Calculated properties

Formula & Theory & Remark & CBO (K$_{0.5}$Na$_{0.5}$TaO$_3$ − KNbO$_3$) [eV] \\
\hline
KNbO3/K0.5Na0.5TaO3 on BaHf0.25Ti0.75O3(001) & a dielectric-dependent hybrid+SOC & this method failed a lab check: barrier for electrons & 0.752 \\